Crystal  Space group  Theory  Formation energy per atom [eV per atom]
LaOs2B2  Fddd  DFT (r2SCAN)  -0.52